First-principles data

Zn2GeSiSbP3 (space group P1) was studied in r2SCAN, where its lowest Γ-point phonon frequency excluding acoustic modes (imaginary reported as negative) equals 86.52 cm-1.
Within r2SCAN, CaPbF6 (space group Fm-3m) (at 4 GPa) is found to have a lowest Γ-point phonon frequency excluding acoustic modes (imaginary reported as negative) of -81.56 cm-1, an ε_∞ (isotropic average) of 1.996, a mean long-wavelength refractive index of 1.413 and a refractive index difference n_e − n_o of 0.000.